[HSE06 ΔSCF] nitrided SiO2 on the (0001) and (000-1) faces of 4H-SiC, Si atom (bonded to 3 O at 1.60 to 1.62 Å and 1 N at 1.86 Å; 2.4 Å from the defect's centre; 2.6 Å into the amorphous SiO2 from the interface at the Si face (0001) of 4H-SiC) at interstitial H (charge +1; 1.4 Å into the amorphous SiO2 from the interface at the Si face (0001) of 4H-SiC) in a stack (remark: atoms' shifts narrowly missed their lab check; one small model of the interface; the frozen core made Si's shifts 12% too large in test molecules): change in the same atom's Si 2p binding energy on introducing the defect = 1.15 eV